Computed values

Task: estimate the r2SCAN meta-GGA result for BaGeAsP in I2₁2₁2₁.
Answer: atomic volume 27.2 Å³ per atom

Q: What does GGA-PBEsol give for L12 Pt₃Ag?
A: The a is 3.939 Å.
In experiments on Pt3Ag (Pm-3m), a = 3.9 Å (AuCu3 I type (L1_2)).

Task: estimate the r2SCAN meta-GGA result for a neutral Sr interstitial in Sr2Zn4InAl3 in P-4m2 (30-atom cell).
Answer: greatest distance moved by any host atom 2.075 Å

Q: What does GGA-PBEsol give for a C_{O} center (site 3 of 3) in Ru₂O₅ in C2/c (1 in every 20 substituted)?
A: The density of states within about 0.4 eV of the Fermi energy is 0.593 states/eV per atom.